We ran HSE on SrCaPdNiAs4 (P1) (remark: doubtful: it includes the strain energy of another functional's geometry) and found that its energy of mixing from Sr2PdNiAs4 and Ca2PdNiAs4 in the Amm2 structure is 4.558 meV/atom.